Simulation summary

Compound; Space group; System; Theory; a [Å]; Lattice parameter b [Å]; c-axis length [Å]; Average distance from the impurity site to the 11 nearest atoms [Å]; Atomic volume change ΔΩ/Ω0 [%]
orthorhombic YIrZn; Cmcm; Pd dopant on an Ir site (PdIr), site fraction 1/12; r2SCAN; 4.143; 9.887; 5.538; 2.912; 0.309